Computed values

Calculations on CoH on Al/Co-terminated CoAl(110) with rev-vdW-DF2 yield a shortest bond between an Co atom of the adsorbate and an Co atom of the surface of 2.20 Å, a nearest-neighbour Co_ads–Al_surf distance of 2.50 Å, a nearest-neighbour H_ads–Co_surf distance of 1.57 Å and a Co-H bond length of the adsorbed species of 1.82 Å.